Q: What does dielectric-dependent r2SCAN hybrid on r2SCAN geometries give for F substituting for C at the C-core Lomer edge dislocation in silicon carbide (space group F-43m) (Burgers vector 1/2⟨110⟩, line along ⟨110⟩, glide plane (001), core structure: 5/7 ring, one defect per 12.3 Å of line) (remark: the same calculation in r2SCAN missed its lab check in Si; may be much too strong, as the cell's other dislocations add to the shear; the crystal between the cell's cores is strongly sheared)?
A: The binding energy to the dislocation (positive = attractive) for a mid-gap Fermi level, charge state +1 at the core and +2 in the bulk is 2.41 eV.

Task: estimate the DFT-r2SCAN result for O dopant on the Si lattice site at the Shockley partial with 30° between its line and Burgers vector in silicon (space group Fd-3m) (Burgers vector 1/6⟨112⟩, line along ⟨110⟩, glide plane (111), core structure: glide set, with its core atoms paired along the line, one defect per 15.4 Å of line) (remark: this method missed its lab check).
Answer: binding energy to the dislocation (positive = attractive) at a Fermi level 0.14 eV above the VBM 1.74 eV and binding energy to the dislocation (positive = attractive) at a Fermi level 0.73 eV above the VBM 1.56 eV